Calculated properties

At the ωB97M-V//ωB97X-D3(BJ) level, the neutral loss of BFI from rearranged gaseous BFI2⁺ yielding I⁺ (remark: not checked against measurements) shows a dissociation energy at 0 K of 4.12 eV.